In3Ga2P2Sb3 in R3m; DFT-LDA (remark: doubtful: it includes the strain energy of another functional's geometry); formation energy per atom: -0.1 eV atom⁻¹
tetragonal Nb₂AlW₁₂ in I4/m; HSE06 hybrid DFT; formation energy per atom: 0.0 eV atom⁻¹
rhombohedral YZrN₂ in R3̄m; PET-OMAD-S (machine-learned potential); formation energy per atom: -2.0 eV atom⁻¹
hexagonal YNiSn in P6̄2m; optPBE-vdW (remark: doubtful: it includes the strain energy of another functional's geometry); formation energy per atom: -0.7 eV atom⁻¹
trigonal ordered Ag₂Al₀.₅Ga₀.₅ in P321; PET-OMat-S (machine-learned potential); formation energy per atom: -0.1 eV atom⁻¹
orthorhombic In₃Se₂S₂ in Imma; rSCAN (remark: doubtful: it includes the strain energy of another functional's geometry); formation energy per atom: -0.6 eV atom⁻¹
MnCr3Al4B4 in Cm; HSE06 hybrid DFT; formation energy per atom: 0.0 eV atom⁻¹
rhombohedral Sc₅C in R3̄m; r2SCAN+D3(BJ) (remark: doubtful: it includes the strain energy of another functional's geometry); formation energy per atom: -0.3 eV atom⁻¹
triclinic MgCd₂Te₂Se in P1; r2SCAN meta-GGA; formation energy per atom: -0.8 eV atom⁻¹
Ta6W5Ru in Immm; DFT (PBEsol); formation energy per atom: -0.2 eV atom⁻¹
trigonal Rb₆TeSe₅ in P31m; DFT (PBEsol); formation energy per atom: -0.9 eV atom⁻¹
orthorhombic BaCu₂Te₂ in Pnma; MACE-MPA-0 (machine-learned potential); formation energy per atom: -0.7 eV atom⁻¹
rhombohedral boron monoselenide in R3m; r2SCAN meta-GGA (remark: doubtful: it includes the strain energy of another functional's geometry); formation energy per atom: -0.2 eV atom⁻¹
Sr4SnS5 in I4/m; DFT (PBEsol); formation energy per atom: -1.8 eV atom⁻¹
L12 TaRh3 in Pm-3m; vdW-DF3-opt1 (remark: doubtful: it includes the strain energy of another functional's geometry); formation energy per atom: -0.6 eV atom⁻¹
orthorhombic Ga₅N₃S₃ in Pmm2; PET-OMAD-S (machine-learned potential); formation energy per atom: -0.5 eV atom⁻¹
orthorhombic ordered MgS₀.₂Te₀.₈ in Imm2; r2SCAN meta-GGA; formation energy per atom: -1.2 eV atom⁻¹
TaPt2S3Se3 in Cm, sheet, 1 layer; r2SCAN+D3(BJ); formation energy per atom: -0.5 eV atom⁻¹
AuZn2Ga in P4/mmm; r2SCAN+SOC; formation energy per atom: -0.1 eV atom⁻¹
orthorhombic GaAl₃SbPAs₂ in Amm2; vdW-DF3-opt2; formation energy per atom: -0.4 eV atom⁻¹
rhombohedral ZrTi₃V₆Ir₂ in R3m; r2SCAN+SOC; formation energy per atom: -0.5 eV atom⁻¹
orthorhombic SrMg₄Ga₂ in Cmmm; r2SCAN+SOC (remark: doubtful: it includes the strain energy of another functional's geometry); formation energy per atom: -0.3 eV atom⁻¹
orthorhombic NbPdSi in Pnma; PET-OMAD-S (machine-learned potential); formation energy per atom: -0.8 eV atom⁻¹
monoclinic ordered MoS₁.₅Te₀.₅ in C2/m, 2D form, 1-layer; r2SCAN+D3(BJ); formation energy per atom: -0.8 eV atom⁻¹
Cu3SbTe4 in I-42m; r2SCAN meta-GGA (remark: doubtful: it includes the strain energy of another functional's geometry); formation energy per atom: -0.1 eV atom⁻¹
tetragonal Y₈Ni₄AlGa₃ in I4/mmm; SevenNet-l3i5 (machine-learned potential); formation energy per atom: -0.5 eV atom⁻¹
monoclinic vanadium pentoxide in P2₁/c; r2SCAN+rVV10 (remark: doubtful: it includes the strain energy of another functional's geometry); formation energy per atom: -2.4 eV atom⁻¹; vs experiment: V2O5 (orthorhombic, Pmmn): formation enthalpy = -1551 kJ/mol (298 K)
monoclinic Cs₂SrGe₂Se₄ in C2/m; SevenNet-0 (machine-learned potential); formation energy per atom: -1.0 eV atom⁻¹
monoclinic CsTl₂NbTe₃Se in Cm; HSE06 hybrid DFT; formation energy per atom: -0.7 eV atom⁻¹
orthorhombic FeCo₂Ni₅ in Cmmm; DFT (PBEsol); formation energy per atom: 0.0 eV atom⁻¹
orthorhombic V₅Ru₆Si in Cmmm; N12 (remark: doubtful: it includes the strain energy of another functional's geometry); formation energy per atom: -0.4 eV atom⁻¹
monoclinic Mg₅In₂Sn₂ in C2/m; SOGGA (remark: doubtful: it includes the strain energy of another functional's geometry); formation energy per atom: -0.1 eV atom⁻¹